DFT results

Within optB86b-vdW on r2SCAN geometries, Fe on V's site in V2AlC (P63/mmc) is found to have a magnetic moment of Fe of 1.30 μB.
Within RPBE on r2SCAN geometries, Fe replacing Rh in RhSi (No. 62) is found to have a magnetic moment of Fe of 1.59 μB.